Simulation summary

rev-vdW-DF2 predicts that CHC on Ru(10-11) has a shortest C-Ru distance (adsorbate C, surface Ru) of 2.12 Å, a C–C bond length in the adsorbate of 1.39 Å and an intra-adsorbate C–H bond length of 1.09 Å.

rev-vdW-DF2 predicts that SiH3OC(CH3)(CHC(CH3)(O)) adsorbed on Ru/Si-terminated CsCl-type RuSi(110) (remark: a lower, chelated state may have been missed) has a shortest C-Ru distance (adsorbate C, surface Ru) of 2.26 Å, a shortest C-Si distance (adsorbate C, surface Si) of 2.42 Å, a shortest O-Si distance (adsorbate O, surface Si) of 1.70 Å, a shortest Si-Ru distance (adsorbate Si, surface Ru) of 2.37 Å, a nearest-neighbour distance from adsorbate Si to surface Si of 2.83 Å and a shortest H-Ru distance (adsorbate H, surface Ru) of 1.67 Å.

r2SCAN+rVV10 gives CF/RuAl(110), clean surface (non-dissociative adsorption, θ = 1.00 nm⁻²) (remark: at best metastable, as a reacted form is lower in r2SCAN+rVV10) a shortest adsorbate–surface C–Ru distance of 1.92 Å and a largest Δd(C-F) on adsorption of 0.052 Å.